Computed values

[PET-OMat-S (machine-learned potential)] δ-Al3Ni2, Li at the Al position (Li_Al) (6-fold site), substitution level 1/18: substitution energy = 1.27 eV
[DFT-PBEsol] GeC (space group P-6m2), (11-20) surface, 4.8 Å film: surface energy = 1.89 J/m2